{"formula": "K3La3S3Te2Se", "sg": "Cm", "xc": "DFT (PBEsol)", "v_L (polycrystal) [km s⁻¹]": 3.771, "v_t (polycrystal) [km s⁻¹]": 2.163, "Debye temperature from elastic constants [K]": 226.1}
{"formula": "NaK2P", "sg": "F-43m", "xc": "MACE-MPA-0 (machine-learned potential)", "v_L (polycrystal) [km s⁻¹]": 3.874, "v_t (polycrystal) [km s⁻¹]": 1.701, "Debye temperature from elastic constants [K]": 190.9}